Calculated properties

When Ni5LiP (space group P4/mmm) is calculated with r2SCAN+rVV10, the net magnetization is 0.2 μB per atom.
When intermetallic Pt$_2$NiAgCu$_8$ (space group P2/m, #10) is calculated with hybrid DFT (HSE06), the theoretical bandgap energy is 0.0 eV.
When MoAu3Te4 (space group P-43m) is calculated with BLYP (remark: doubtful: it includes the strain energy of another functional's geometry), the formation energy is 0.2 eV/atom.
We ran DFT-PBEsol on Hf2FeSi (space group Cmcm) and found that its average DOS within approximately ±0.2 eV of the Fermi level is 0.487 states/eV per atom, its DOS spin polarization near E$_F$ is 9.52 % and its max. atomic spin moment m$_s$ is 0.532 Bohr magnetons.
We ran DFT-PBEsol on scandium hydride (ScH$_3$) (space group R$\bar{3}$c, #167) (pressurized to 10 GPa) and found that its mean atomic volume is 8 Å³ per atom.
When uranium silicide (USi$_3$) (space group Pm$\bar{3}$m, #221) (biaxial ε$_∥$ = +1%, (001) plane) is calculated with DFT-PBEsol, the average DOS within approximately ±0.2 eV of the Fermi level is 0.789 states/eV per atom, the avg. Fermi velocity v$_F$ is 4.280 10⁵ m/s, the elastic strain energy is 2.861 meV atom⁻¹ and the mean in-plane stress σ$_∥$ (positive = tensile) is 2.820 GPa.
When intermetallic Fe$_2$Ni (space group Immm, #71) (biaxial ε$_∥$ = +2%, (010) plane) is calculated with DFT (r2SCAN) (remark: doubtful: it relaxed to a cell whose proportions differ from the given one's by over 8%), the net magnetization is 2.2 μB per atom.
We ran TM on Ga$_7$P$_3$As$_3$Sb (space group Imm2, #44) (remark: doubtful: it includes the strain energy of another functional's geometry) and found that its formation energy is -0.3 eV/atom.